Within r2SCAN meta-GGA, La3InO6 (space group Cmc2_1) is found to have an electron DOS mass m_de of 0.58 m_e, an effective density of states in the conduction band at room temperature of 1.1e+19 per cm³, an energy of the next conduction band above the lowest one of 1.26 eV, an effective mass (holes) of 4.3 m_e, a m*_DOS,h of 8.3 m_e and a valence band effective density of states N_v at room temperature of 6e+20 per cm³.
FrLaS2 (space group R-3m) was studied in r2SCAN+rVV10, where its electron DOS mass m_de equals 1.3 m_e, its effective density of states in the conduction band at room temperature equals 3.8e+19 per cm³, its energy of the next conduction band above the lowest one equals 1.36 eV, its effective mass (holes) equals 1.4 m_e, its m*_DOS,h equals 4.8 m_e and its valence band effective density of states N_v at room temperature equals 2.7e+20 per cm³.
Within r2SCAN meta-GGA, BaCrPuN4 (space group P-1) is found to have an electron DOS mass m_de of 6.1 m_e, an effective density of states in the conduction band at room temperature of 3.8e+20 per cm³, a gap to the next-higher conduction band in the same spin channel of 0.06 eV, a ΔE from CBM to opposite-spin CBM of 0.81 eV, an effective mass (holes) of 4.7 m_e and a m*_DOS,h of 3.1 m_e.
Ag2PuBr6 (space group P2_1/c) was studied in r2SCAN+rVV10, where its electron DOS mass m_de equals 11 m_e, its effective density of states in the conduction band at room temperature equals 9.1e+20 per cm³, its gap to the next-higher conduction band in the same spin channel equals 0.00 eV, its ΔE from CBM to opposite-spin CBM equals 1.40 eV, its effective mass (holes) equals 2.2 m_e and its m*_DOS,h equals 2.7 m_e.
Within r2SCAN meta-GGA, Na3MoO3N (space group Pmn2_1) is found to have an electron DOS mass m_de of 2.7 m_e, an effective density of states in the conduction band at room temperature of 1.1e+20 per cm³, an energy of the next conduction band above the lowest one of 0.00 eV, an effective mass (holes) of 9.8 m_e, a m*_DOS,h of 15 m_e and a valence band effective density of states N_v at room temperature of 1.5e+21 per cm³.
BeAs2 (space group C2/c) was studied in r2SCAN meta-GGA, where its electron DOS mass m_de equals 1.2 m_e, its effective density of states in the conduction band at room temperature equals 3.5e+19 per cm³, its energy of the next conduction band above the lowest one equals 0.05 eV, its effective mass (holes) equals 0.27 m_e, its m*_DOS,h equals 0.63 m_e and its valence band effective density of states N_v at room temperature equals 1.2e+19 per cm³.
Within r2SCAN+rVV10, K2CrS3 (space group C2/c) is found to have an electron DOS mass m_de of 1.9 m_e, an effective density of states in the conduction band at room temperature of 6.7e+19 per cm³, a gap to the next-higher conduction band in the same spin channel of 0.00 eV, a ΔE from CBM to opposite-spin CBM of 1.09 eV, an effective mass (holes) of 2.8 m_e and a m*_DOS,h of 6.6 m_e.
Within r2SCAN meta-GGA, SrTe3O8 (space group P42/m) is found to have an electron DOS mass m_de of 1.4 m_e, an effective density of states in the conduction band at room temperature of 4.2e+19 per cm³, an energy of the next conduction band above the lowest one of 0.06 eV, an effective mass (holes) of 1.1 m_e, a m*_DOS,h of 3.1 m_e and a valence band effective density of states N_v at room temperature of 1.4e+20 per cm³.
barium magnesium carbonate (space group R-3m) was studied in r2SCAN meta-GGA, where its electron DOS mass m_de equals 0.94 m_e, its effective density of states in the conduction band at room temperature equals 2.3e+19 per cm³, its energy of the next conduction band above the lowest one equals 0.07 eV, its effective mass (holes) equals 1.9 m_e, its m*_DOS,h equals 2.4 m_e and its valence band effective density of states N_v at room temperature equals 9.2e+19 per cm³.
Within r2SCAN+rVV10, Bi2Po2Se (space group R-3m) is found to have an electron DOS mass m_de of 0.053 m_e, an effective density of states in the conduction band at room temperature of 3.1e+17 per cm³, an energy of the next conduction band above the lowest one of 0.91 eV, an effective mass (holes) of 0.12 m_e, a m*_DOS,h of 0.11 m_e and a valence band effective density of states N_v at room temperature of 8.7e+17 per cm³.
C14H14N8S4 (space group P21/c) was studied in r2SCAN+rVV10, where its electron DOS mass m_de equals 19 m_e, its effective density of states in the conduction band at room temperature equals 2.1e+21 per cm³, its energy of the next conduction band above the lowest one equals 0.00 eV, its effective mass (holes) equals 40 m_e, its m*_DOS,h equals 18 m_e and its valence band effective density of states N_v at room temperature equals 1.9e+21 per cm³.
Within r2SCAN meta-GGA, K2VTe3O12 (space group R-3m) is found to have an electron DOS mass m_de of 2.4 m_e, an effective density of states in the conduction band at room temperature of 9.5e+19 per cm³, a gap to the next-higher conduction band in the same spin channel of 0.18 eV, an effective mass (holes) of 15 m_e, a m*_DOS,h of 13 m_e and a valence band effective density of states N_v at room temperature of 1.2e+21 per cm³.